PET-OMat-S (machine-learned potential) predicts that ScAu₅ in P6̄2m, No. 189 has a G_VRH of 21.36 GPa, a polycrystalline Young's modulus (Hill) of 60.50 GPa, a C11 of 157.3 GPa, a C12 of 117.8 GPa, a C13 of 94.89 GPa and a C33 of 153.6 GPa.

PET-OMat-S (machine-learned potential) predicts that AcTlSe2 in R-3m has a G_VRH of 17.23 GPa, a polycrystalline Young's modulus (Hill) of 44.01 GPa, a C11 of 61.50 GPa, a C12 of 21.05 GPa, a C13 of 22.57 GPa and a C33 of 43.86 GPa.

DFT-r2SCAN gives CsI in Fm-3m a G_VRH of 4.34 GPa, a polycrystalline Young's modulus (Hill) of 11.31 GPa, a C11 of 24.02 GPa, a C12 of 2.35 GPa, a C44 of 2.09 GPa and a highest Γ-point phonon frequency of the simulation cell of 64.41 1/cm. In experiments on CsI (Pm-3m), the shear modulus is 7.2 GPa. In experiments on CsI (cubic, Pm-3m), the Young's modulus is 18 GPa (293 K, polycrystal average from single-crystal data).

DFT-PBEsol predicts that LiYS₂ in I4̄2d, No. 122 has a G_VRH of 5.06 GPa, a polycrystalline Young's modulus (Hill) of 14.46 GPa, a C11 of 32.79 GPa, a C12 of 32.04 GPa and a C13 of 32.15 GPa.

PET-OMat-S (machine-learned potential) gives ZrTi2Pd3Si3 in P3m1 a G_VRH of 58.26 GPa, a polycrystalline Young's modulus (Hill) of 153.8 GPa, a C11 of 228.8 GPa, a C12 of 102.5 GPa, a C13 of 94.56 GPa and a C33 of 238.4 GPa.

PET-OMAD-S (machine-learned potential) gives ordered Sc₀.₆₂₅Ga₀.₃₇₅N in Immm, No. 71 a G_VRH of 144.0 GPa, a polycrystalline Young's modulus (Hill) of 350.7 GPa, a Hill-averaged Poisson ratio of 0.218, a polycrystalline longitudinal sound velocity of 8.639 km/s, a S-wave velocity of the polycrystalline material of 5.190 km/s and a Θ_D (elastic) of 778.0 K.

SevenNet-l3i5 (machine-learned potential) gives LaRuRhP₂ in I4̄m2, No. 119 a G_VRH of 27.76 GPa, a polycrystalline Young's modulus (Hill) of 76.08 GPa, a C11 of 203.5 GPa, a C12 of 99.59 GPa, a C13 of 72.41 GPa and a C33 of 88.79 GPa.

DFT-PBEsol predicts that In₅NP₄ in R3m, No. 160 has a G_VRH of 30.90 GPa, a polycrystalline Young's modulus (Hill) of 81.11 GPa, a C11 of 116.4 GPa, a C12 of 50.73 GPa, a C13 of 44.43 GPa and a C33 of 138.2 GPa.